compound & symmetry & system & functional & remark & lowest principal value of the migration dipole tensor, P_saddle − ⟨P_ground⟩ with the ground state averaged over its orientations (positive when it dilates the lattice) [eV] & middle eigenvalue of ΔP = P_saddle − ⟨P_ground state⟩, with ⟨ ⟩ the average over orientations (positive for lattice expansion) [eV] & largest principal value of the saddle-point elastic dipole tensor relative to the orientationally averaged ground-state dipole tensor (positive for lattice expansion) [eV] \\
\hline
zinc-blende GaP & F-43m & B migration by the interstitial mechanism, path: the lowest for long-range travel, charge +1 & PBEsol & not checked against measurements & -5.7 & -1.5 & 1.1 \\
Cu (copper) & - & Cu-vacancy-assisted migration of Cu-site Zn, path: the lowest for long-range travel & r2SCAN & a rival form or path lies close; the same calculation in PBEsol missed its lab check & -0.4 & -0.1 & 5.7 \\
monoclinic hafnium oxide & P2₁/c & diffusion of interstitial Ca, path: the lowest for long-range travel within one plane, charge +2 & PBEsol & a rival form or path lies close; not checked against measurements & 5.2 & 10.1 & 11.7 \\
wurtzite ZnO & P63mc & Na migration by the vacancy mechanism, path: the lowest for long-range travel within one plane, on Zn's site, paired with a vacancy of Zn, charge -3 & r2SCAN & the pair may not be bound; a rival form or path lies close; not checked against measurements & -9.7 & -2.9 & -0.3 \\
hexagonal lanthanum oxide & - & La-vacancy-assisted migration of La-site Zr, path: the lowest for long-range travel within one plane, charge -2 & PBEsol & a rival form or path lies close; not checked against measurements & 3.6 & 6.4 & 8.2 \\
3C-SiC & F-43m & Fe migration by the interstitial mechanism, path: the lowest for long-range travel, charge 0 & PBEsol & not checked against measurements & -7.1 & 6.7 & 20.8 \\
GaAs (gallium arsenide) & - & Ga-vacancy-assisted migration of Ga-site Ti, path: the lowest for long-range travel, charge -2 & PBEsol & a rival form or path lies close; the same calculation in r2SCAN missed its lab check & -1.5 & 0.0 & 5.1 \\
AlN (aluminum nitride) & - & N-vacancy-assisted migration of N-site O, path: the lowest for long-range travel within one plane, charge +2 & HSE06 & the pair may not be bound; a rival form or path lies close; not checked against measurements & -4.1 & 1.2 & 11.7 \\
InGaZnO₄ (IGZO) & P2/m & diffusion of interstitial N, with its cations ordered, path: the lowest for long-range travel along one line, charge +3 & PBEsol & a rival form or path lies close; not checked against measurements & -7.2 & -5.9 & 2.1 \\
monoclinic ZrO2 & P21/c & Pd migration by the interstitial mechanism, path: the lowest for long-range travel within one plane, charge 0 & r2SCAN & not checked against measurements & 2.3 & 14.7 & 23.6 \\
wurtzite GaN & P63mc & P migration by the interstitial mechanism, path: the lowest for long-range travel within one plane, charge +3 & HSE06 & not checked against measurements & -15.6 & 5.5 & 19.0 \\
bixbyite indium oxide & Ia3̄ & diffusion of interstitial Mg, path: the lowest for long-range travel, charge +2 & HSE06 & not checked against measurements & -1.5 & 9.4 & 12.6 \\
α-quartz SiO2 & P3221 & Na migration by the interstitial mechanism, path: the lowest for long-range travel along one line, charge +1 & r2SCAN & not checked against measurements & -2.4 & 0.4 & 2.8 \\
C & Fd-3m & Au migration by the interstitial mechanism, path: the lowest for long-range travel, charge +1 & HSE06 & the same calculation in r2SCAN missed its lab check & -29.2 & 10.8 & 24.3 \\
HfZrO₄ (HZO) & Pc & diffusion of interstitial B, an ordered alloy, path: the lowest for long-range travel along one line, charge +3 & r2SCAN & a rival form or path lies close; not checked against measurements & -8.6 & -2.1 & 5.9 \\
CuAu-I ordered InGaAs₂ & - & diffusion of interstitial Li, an ordered alloy, path: the lowest for long-range travel within one plane, charge +1 & HSE06 & a rival form or path lies close; not checked against measurements & -0.5 & 1.1 & 2.0 \\